HSE06 hybrid DFT run on hafnium zirconium tin sulfide HfZrSnS6, Bi-for-Sn substitution (BiSn) in a sheet, site fraction 1/4 finished: theoretical largest energy gap near the Fermi level = 1.506 eV, theoretical energy gap between occupied and unoccupied states = 0.000 eV
r2SCAN+D3(BJ)-ATM run on BaC2 (space group C2/c), Sr substituting for Ba, 1 in 8 finished: theoretical largest energy gap near the Fermi level = 2.470 eV, theoretical energy gap between occupied and unoccupied states = 2.470 eV
mTASK run on Ga7PAs4Sb2 (space group Imm2), Si substituting for As (site 4 of 4), 1 in 8 finished: theoretical largest energy gap near the Fermi level = 1.082 eV, theoretical energy gap between occupied and unoccupied states = 0.000 eV
r2SCAN meta-GGA run on Sr2GeO4 (space group Ama2), F substituting for O (site 1 of 3), 1 in 24 finished: theoretical largest energy gap near the Fermi level = 1.633 eV, theoretical energy gap between occupied and unoccupied states = 1.295 eV
DD-PBE0 run on MgMn2P2O8F2 (space group P1, No. 1), neutral F vacancy (VF) (next to 1 Mg and 1 Mn), simulation box of 30 atoms (remark: doubtful) finished: theoretical largest energy gap near the Fermi level = 2.696 eV, theoretical energy gap between occupied and unoccupied states = 2.696 eV
DFT (PBEsol) run on Zn4SSe2Te (space group I-4, No. 82), neutral Se vacancy (VSe) (site 1 of 2), simulation box of 32 atoms finished: theoretical largest energy gap near the Fermi level = 1.179 eV, theoretical energy gap between occupied and unoccupied states = 1.179 eV
HSE06 hybrid DFT run on potassium sodium tin chloride KNaSn2Cl6 (space group R3, No. 146), neutral K vacancy (VK), simulation box of 40 atoms finished: theoretical largest energy gap near the Fermi level = 2.464 eV, theoretical energy gap between occupied and unoccupied states = 0.000 eV
B3PW91 run on Cd5ZnS2Se4 (space group P31m, No. 157), neutral Se vacancy (VSe) (site 1 of 2), simulation box of 36 atoms finished: theoretical largest energy gap near the Fermi level = 2.754 eV, theoretical energy gap between occupied and unoccupied states = 2.754 eV
DFT-LDA run on Ca5As4P4 (space group C2/m) finished: theoretical largest energy gap near the Fermi level = 0.865 eV, theoretical energy gap between occupied and unoccupied states = 0.865 eV
HISS run on K2Pb2Ge2O7 (space group P-3, No. 147), neutral O vacancy (VO) (2-fold site), simulation box of 26 atoms finished: theoretical largest energy gap near the Fermi level = 4.565 eV, theoretical energy gap between occupied and unoccupied states = 4.565 eV
HSE06 hybrid DFT run on Zn7S6Te (space group R3m, No. 160), neutral S vacancy (VS) (site 6 of 6), simulation box of 42 atoms finished: theoretical largest energy gap near the Fermi level = 0.784 eV, theoretical energy gap between occupied and unoccupied states = 0.784 eV
HSE06 hybrid DFT run on In4AlP4Sb (space group I-4m2, No. 119), Ge-for-P substitution (GeP) (next to 4 In), site fraction 1/12 finished: theoretical largest energy gap near the Fermi level = 0.736 eV, theoretical energy gap between occupied and unoccupied states = 0.000 eV
evGW@r2SCAN run on lithium lanthanum iron oxide LiLa2FeO6 (space group R-3, No. 148), Be-for-Fe substitution (BeFe), site fraction 1/4 (remark: not the ground state) finished: theoretical largest energy gap near the Fermi level = 2.319 eV, theoretical energy gap between occupied and unoccupied states = 2.319 eV
HSE06 hybrid DFT run on Rb2AsP2 (space group Fmmm, No. 69), Pb-for-As substitution (PbAs), site fraction 1/6 (remark: doubtful: a missing or small moment may come from starting with too little spin, or none) finished: theoretical largest energy gap near the Fermi level = 1.080 eV, theoretical energy gap between occupied and unoccupied states = 0.000 eV, total magnetization of the cell = 0.000 Bohr magnetons, largest on-site spin moment = 0.000 Bohr magnetons
HSE06 hybrid DFT run on ReSi5N8 (space group P1), middle pair finished: theoretical largest energy gap near the Fermi level = 1.549 eV, theoretical energy gap between occupied and unoccupied states = 1.549 eV
sX-LDA run on cadmium mercury telluride Cd6HgTe7 (space group R3m, No. 160), neutral Te-on-Cd antisite defect (TeCd) (site 5 of 6), simulation box of 42 atoms finished: theoretical largest energy gap near the Fermi level = 0.552 eV, theoretical energy gap between occupied and unoccupied states = 0.552 eV